Simulation summary

Within r2SCAN+rVV10, P4/nmm LaCuOS(102) on Cc Cu2GeSe3(010) is found to have a work of separation of 1.02 J/m², a shortest distance across of 1.81 Å and an interface dipole of -0.82 eV.
Within r2SCAN+rVV10, the trigonal Hf₂N₂S (0001)/hexagonal MoTe₂ (0001) interface is found to have a work of separation of 0.57 J/m², a shortest distance across of 3.24 Å and an interface dipole of 0.84 eV.
Within r2SCAN+rVV10, the cubic GeTe (100)/tetragonal CaHCl (001) interface is found to have a work of separation of 0.23 J/m², a shortest distance across of 3.57 Å and an interface dipole of 0.09 eV.
the interface between TiAl (101) and TiSi (110) was studied in r2SCAN+rVV10 (remark: this method failed its lab check), where its work of separation equals 3.04 J/m², its work of adhesion (at most twice the metal's surface energy) equals 3.04 J/m² and its contact angle equals 61 degrees.
Within r2SCAN+rVV10, the cubic MnO (100)/β-TeO₃ (123̄2) interface is found to have a work of separation of 2.20 J/m², a shortest distance across of 1.87 Å and an interface dipole of -3.44 eV.
Within r2SCAN+rVV10, Cmcm ZrSi2(010) on P-3m1 TiSe2(0001) is found to have a work of separation of 1.96 J/m², a shortest distance across of 2.65 Å and a contact potential of -2.06 eV.
the PbFCl-type NdSF (001)/tetragonal SnO (001) interface was studied in r2SCAN+rVV10, where its work of separation equals 0.74 J/m², its shortest distance across equals 3.34 Å and its interface dipole equals 0.87 eV.
the tetragonal MnIr (101)/oP₁₀-CrB₄ (001) interface was studied in r2SCAN+rVV10, where its work of separation equals 5.10 J/m², its shortest distance across equals 2.15 Å and its contact potential equals 0.10 eV.
Within r2SCAN+rVV10, the hexagonal Co (0001)/SiC (110) [F4̄3m] interface (remark: this method failed a lab check: work of separation) is found to have a work of separation of 3.53 J/m².
Within r2SCAN+rVV10, the cubic Dy₂O₃ (110)/cubic LaAlO₃ (110) interface is found to have a work of separation of 1.68 J/m², a shortest distance across of 2.19 Å and an interface dipole of -1.10 eV.
the bcc Mo (111)/trigonal Se (101̄0) interface was studied in r2SCAN+rVV10 (remark: this method failed a lab check: work of separation), where its work of separation equals 3.21 J/m².
Within r2SCAN+rVV10, the B2 PrMg (100)/orthorhombic BaNb₂O₆ (021) interface (remark: this method failed a lab check: work of separation) is found to have a work of separation of 1.35 J/m².